W2Mo5 (C2/m) (-1% strain applied along the [001] axis) was studied in PBEsol, where its volume per atom equals 15 Å^3/atom.
Within rev-vdW-DF2, BST50 (BaSrTi2O6) (Amm2) ((010)-plane biaxial strain: +1%) is found to have an effective mass of electrons of 0.66 m_0.
Within MACE-MPA-0 (machine-learned potential), ordered In0.2Ga0.8N (I-4) is found to have a volume per atom of 12 Å^3/atom.
Within r²SCAN, MgCuO2 (P-6m2) (+2% biaxial strain in the (0001) plane) (remark: doubtful: the k-mesh, or the interpolation on it, may be too coarse) is found to have a mean NN distance of 2.009 Å, a minimum first-shell distance around Cu of 2.009 Å and a distance from copper to the furthest atom in its first coordination sphere of 2.064 Å.
Within WC, B2 AlIr is found to have a calculated band-gap energy of 0.0 eV.
Within PET-OMat-S (machine-learned potential), Cr3GaB4 (Pmmm) is found to have a ΔE_f of -0.3 eV/atom.
Within PBE, InBN2 (P-4m2) (+1.5% uniaxial strain along [110], other dimensions held) is found to have a mean NN distance of 1.802 Å, a minimum first-shell distance around B of 1.689 Å and a distance from boron to the furthest atom in its first coordination sphere of 1.689 Å.
TaWN2 (P3m1) was studied in LDA, where its average DOS within approximately ±0.4 eV of the Fermi level equals 0.377 states/eV per atom.